Simulation summary

CCCC* + C2* formation from open-chain C6* on Al$_3$Ti(110) with Al termination, chain-C6: a chain of bare carbon atoms
functional: rev-vdW-DF2
remark: not checked against measurements
ΔE of reaction with adsorbates at infinite separation: 0.32 eV

BP (F$\bar{4}$3m), perfect dislocation with an angle of 60° between Burgers vector and line direction, Burgers vector 1/2⟨110⟩, line along ⟨110⟩, glide plane (111), core structure: glide set, with a 5/7 ring and a single period, dipole array with cores 16 Å apart
functional: r²SCAN
remark: not checked against measurements; the cell has little or no gap, so it may not be converged
most acute bond angle at the boron core: 97 °
widest bond angle at the boron core: 140 °

amorphous InGaZnO4 of low density (5.53 g/cm³), O atom (neighbours Ga at 1.82 Å (which has 5 O), Ga at 1.88 Å (5 O), Zn at 1.92 Å (4 O); 3.46 Å from the defect) at interstitial H (charge -1; as H on metal; nearest metals In at 1.9 Å, In at 2.3 Å, Ga at 3.2 Å, In at 3.2 Å and In at 3.3 Å)
functional: r²SCAN
remark: not checked against measurements; a learned potential made the glass; usually not the lowest form at this charge; without the cell's charged background, about 0.2 eV higher per unit of positive charge; with the core hole its sign may differ
initial-state O 1s core-level shift (CLS) from the mean O binding energy in the defect-free film: -0.26 eV
O 1s binding energy shift without final-state effects, relative to the same atom in the absence of the defect: 0.33 eV

amorphous In-Zn oxide (In:Zn = 5:1), O atom (bonded to 3 In and 1 Zn; 3.92 Å from the defect) at interstitial H (charge -1; as H on metal; nearest metals In at 1.9 Å, In at 1.9 Å, Zn at 2.8 Å, Zn at 2.9 Å and In at 3.1 Å)
functional: r²SCAN
remark: such values missed their lab check; a learned potential made the glass; usually not the lowest form at this charge; includes a lasting rearrangement of the glass; the sign means little, as η is near 1
¹⁷O NMR quadrupolar coupling parameter C_Q: 1.46 MHz
electric field gradient asymmetry parameter: 0.91